DFT results

crystal; system; functional; remark; energy of the transition state relative to the neutral passivated site alone and a hole at the valence edge of InAs [eV]; energy of the final state relative to the neutral passivated site alone and a hole at the valence edge of InAs [eV]
undercoordinated In with one dangling bond, two bonds to As and one to O near the interface of HfO2-capped, In-terminated InAs(001); 0.3 Å into the InAs from interface 1, the upper cation-terminated (001) face of InAs against HfO2, total charge +1, reaction: In-H → bare In + H in a nearby bond; r²SCAN; "one path at one site in one model; the bonds that change differ from those named; not checked against measurements"; 0.90; 0.54